Simulation summary

| compound | symmetry | system | functional | result |
|---|---|---|---|---|
| Bi$_2$GeO$_5$ | #36 | - | PBEsol | median photon energy of the optical transitions 6.505 eV |
| Ca4ZnO5 | I4 | - | r²SCAN+rVV10 | volume 13 A^3/atom |
| Rh$_2$Pd | #139 | - | r2SCAN | calculated band-gap energy 0.0 eV |
| RuPt$_5$ (101) surface | #123 | 8.0 Å thick | v2-sregTM | work function φ 5.3 eV |